DFT results

MgHSCl (space group No. 186)
functional: derived from G0W0 with the Bethe-Salpeter equation (from r2SCAN)
calculated optical bandgap mismatch relative to a target of 4.4 eV: 1.27 eV

YHBr2 (space group No. 194)
functional: derived from G0W0 with the Bethe-Salpeter equation (from r2SCAN)
calculated optical bandgap mismatch relative to a target of 4.4 eV: 0.63 eV

RbH2SBr (space group No. 51)
functional: derived from G0W0 with the Bethe-Salpeter equation (from r2SCAN)
calculated optical bandgap mismatch relative to a target of 4.4 eV: 1.48 eV